{"formula": "YCu4Zn8", "sg": "I4/mmm", "xc": "r2SCAN meta-GGA", "rigidity modulus [GPa]": 41, "Young's modulus E [GPa]": 108}
{"formula": "LiMg6", "sg": "R-3", "xc": "r2SCAN meta-GGA", "rigidity modulus [GPa]": 15, "Young's modulus E [GPa]": 39}
{"formula": "In2 Se1 Sn1", "sg": "I-42d, tetragonal", "xc": "r2SCAN meta-GGA", "rigidity modulus [GPa]": 17, "Young's modulus E [GPa]": 45}
{"formula": "MnNb2O6", "sg": "Pbcn", "xc": "r2SCAN+U", "rigidity modulus [GPa]": 64, "Young's modulus E [GPa]": 169}